According to optPBE-vdW, bismuth incorporated on the tellurium sublattice (site 2 of 2) in rhombohedral TaTe₂H (space group R3m) (1 out of 32) has a substitution energy of 1.63 eV.

At the vdW-DF-C09 level, germanium incorporated on the aluminum sublattice (site 2 of 2) in monoclinic In₂AlP₃ (space group Pm) (1 out of 4) (remark: doubtful: it includes the strain energy of another functional's geometry) shows a substitution energy of 1.83 eV.

At the hybrid DFT (HSE06) level, bromine incorporated on the selenium sublattice (site 2 of 2) in tetragonal Pb₈S₃Se₄Te (space group P4/mmm) (1 out of 8) (remark: doubtful: it includes the strain energy of another functional's geometry) shows a substitution energy of 0.44 eV.

According to r²SCAN+rVV10, Zn substituting for Cu in Ca4Cu (space group Cc) (1 in 6) has a substitution energy of -0.46 eV.

At the DFT-PBEsol level, zirconium incorporated on the scandium sublattice (4-fold site) in rhombohedral CaMgSc₄O₈ (space group R3m) (1 out of 16) (remark: doubtful) shows a substitution energy of 1.80 eV.

At the DFT-PBEsol level, boron incorporated on the nitrogen sublattice in tetragonal Ba₂IrAgN (space group P4/mmm) (1 out of 6) shows a substitution energy of 2.36 eV.

According to DFT (r2SCAN), Cu substituting for Be in SrBeF4 (space group P21/c) (1 in 8) has a substitution energy of 6.18 eV.

According to PET-OMat-S (machine-learned potential), barium incorporated on the yttrium sublattice in monoclinic KYSiS₄ (space group P2₁) (1 out of 4) has a substitution energy of 1.67 eV.